DFT results

ordered Hf0.5Zr0.5O2 (P-4m2), -1.5% biaxial strain in the (001) plane by rev-vdW-DF2 → energy relative to the unstrained cell 9.061 meV/atom, mean in-plane stress, positive in tension -8.957 GPa
YSc4In2N7 (R3m), -3% biaxial strain in the (11-20) plane by PET-OMAD-S (machine-learned potential) → energy relative to the unstrained cell 28.45 meV/atom, mean in-plane stress, positive in tension -13.18 GPa
Al3Ga3P2As4 (P3m1), +1.12% shear strain between [1-100] and [0001] by GFN1-xTB (tight binding) → energy relative to the unstrained cell 0.225 meV/atom, shear stress 0.289 GPa
Hf2Zr3VN6 (C2), +3% uniaxial strain along [010], other dimensions held by MACE-MPA-0 (machine-learned potential) → energy relative to the unstrained cell 11.99 meV/atom, uniaxial stress, positive in tension 10.66 GPa
ordered Ge0.9Si0.1 (I-4m2), +2.4% biaxial strain in the (001) plane, other dimensions held by r²SCAN → energy relative to the unstrained cell 12.79 meV/atom, mean in-plane stress, positive in tension 3.873 GPa
SnCuO2 (P4mm), -3% uniaxial strain along [100] by PBE+D3(BJ) (remark: doubtful) → energy relative to the unstrained cell 5.811 meV/atom
Mg3Sr (P6_3/mmc), +1.5% biaxial strain in the (0001) plane by MACE-MPA-0 (machine-learned potential) → energy relative to the unstrained cell 1.354 meV/atom, mean in-plane stress, positive in tension 0.469 GPa
Sc3Li2NaN3Cl3 (Cm), +2.4% biaxial strain in the (010) plane by PET-OMat-S (machine-learned potential) → energy relative to the unstrained cell 6.220 meV/atom, mean in-plane stress, positive in tension 2.614 GPa
WC-type NbN, -3.6% biaxial strain in the (10-10) plane by PET-OMat-S (machine-learned potential) → energy relative to the unstrained cell 69.74 meV/atom, mean in-plane stress, positive in tension -29.97 GPa
K3SbS4 (Cmc2_1), +2% biaxial strain in the (001) plane by MACE-MPA-0 (machine-learned potential) → energy relative to the unstrained cell 2.224 meV/atom, mean in-plane stress, positive in tension 0.550 GPa
Hg3Cd3S5Se (P3m1), -1% biaxial strain in the (0001) plane by PET-OMAD-S (machine-learned potential) → energy relative to the unstrained cell 1.451 meV/atom, mean in-plane stress, positive in tension -0.911 GPa
SnSi3 (R3m), +0.75% biaxial strain in the (0001) plane by GGA-PBEsol → energy relative to the unstrained cell 1.261 meV/atom, mean in-plane stress, positive in tension 1.078 GPa